Computed values

crystal & space group & system & theory & remark & result \\
\hline
clean α-Al$_{2}$O$_{3}$(0001) surface & - & reaction SiMe3Cl → SiMe3* + Cl* (dissociative adsorption), 1.37 nm² cell & ωB97M-V//r2SCAN+rVV10 & not checked against measurements & adsorption energy before reaction (negative if bound) -1.14 eV; reaction energy from separated reactants to product -1.89 eV; reaction energy for the lowest-energy site found, from separated reactants to product -2.18 eV \\
InF$_{3}$(01$\bar{1}$2) facet & - & reaction In* + 3 F* + Hacac(g) → In vacancy + InF2(acac)(g) + HF(g) at a top In atom (originally bonded to 6 F), 1.17 nm² cell & HSE06-D3(BJ)//r2SCAN+rVV10 & r2SCAN+rVV10 missed its lab check on which materials etch & overall reaction energy, normalised to the number of atoms removed 3.91 eV \\
tetragonal (P42/nmc) phase of Hf$_{0.5}$Zr$_{0.5}$O$_{2}$ doped with Mg on 3.12% of cation sites, with 1.56% of the O sites vacant for charge compensation & - & stress-free, one quasi-random Zr16Hf15MgO63 cell & r2SCAN+rVV10 & not checked against measurements; the cell is held, and may deform if free & direction-averaged optical permittivity 4.87 \\
bare, unpassivated amorphous InGaZnO$_{4}$ & - & N atom (bonded to 2 C and In, and to Ga of the surface) of intact adsorbed In(NMe2)3, coverage 0.86 per nm² & r2SCAN+rVV10 & one small patch, and a learned potential made the glass & length of the N–C bond 1.47 angstrom; length of the N–In bond 2.25 angstrom; adsorbate–surface N–Ga bond length 2.12 angstrom; vertical distance above the highest heavy atom of the adsorbate-free surface 0.1 angstrom \\
the reaction Mo(CH3)* → Mo* + CH3* on Mo(110) & - & - & rev-vdW-DF2 & - & Mo-C separation at the saddle point for the dissociating bond 2.57 angstrom; ν‡ (magnitude of the imaginary frequency, fixed slab) 53 cm-1; net QTAIM charge on the adsorbate in the transition state -0.38 e; ZPE correction to E$_{a}$,fwd 0.00 eV \\
amorphous ternary oxide containing gallium and zinc in a mole ratio of 1 to 5 & - & O atom (bonded to 3 Zn at 1.83 to 1.95 Å), defect-free, quenched sample 1 & r2SCAN with semicore states & such values missed their lab check; a learned potential made the glass & nuclear quadrupole coupling constant C_Q of ¹⁷O 6.36 MHz \\
reaction (MeCp)* + O* → cyclo[C(CH2)CHCHCHCH]* + OH* on Rh(111) & - & - & r2SCAN+rVV10//rev-vdW-DF2 & not checked against measurements; the slab's lower magnetic state isn't used & reaction energy for separately adsorbed reactants and products -0.23 eV \\
SiO$_{2}$ (amorphous, dried, strained and exposed Si, free OH: 1.4/nm²) & - & Zr atom (bonded to 4 Cl, and to O of the surface) of intact adsorbed ZrCl4, coverage 0.69 per nm² & r2SCAN ΔSCF on r2SCAN+rVV10 geometries & its lab check passed, but had no case like this; one small patch, and a learned potential made the glass; the surface is metastable, as it has a lower form; its calibration, in a metal, may not carry over; at best metastable, as a reacted form is lower; less sure for a transition metal in a compound & Zr 3d5/2 XPS peak position on a binding-energy scale zeroed at the adsorbate-free surface's vacuum level and calibrated with one measured line 188.30 eV \\
the gas-phase reaction AlH2(OH) → AlH(OH) + H & - & - & CCSD(T)//PBE0-D3(BJ) & not checked against measurements & bond dissociation enthalpy at 298 K 355.2 kJ mol⁻¹ \\
gaseous S(OH)(OiPr) & - & name: hydroxo(isopropoxo)sulfur & r2SCAN-D4//ωB97X-D3(BJ) & not checked against measurements & VIE 8.47 eV; IE_ad 7.87 eV; AEA (anion rearranges) 1.32 eV; anion vertical detachment energy (after anion rearrangement) 1.98 eV \\
gas-phase dissociation InMe2(NMe2) → InMe2 + NMe2 & - & - & ωB97M-V//ωB97X-D3(BJ) & not checked against measurements & BDE at 0 K 2.69 eV \\
HfO$_{2}$ & P2$_{1}$/c, #14 & baddeleyite structure, axes a < b < c, β = 100°, in biaxial tension in (001), equal strains in the plane, free along its normal & r²SCAN & - & Hf-O bond length (most elongated bond) under a biaxial strain of 5.7% 2.433 angstrom; Hf-O bond length (most elongated bond) under a biaxial strain of 6% 2.502 angstrom \\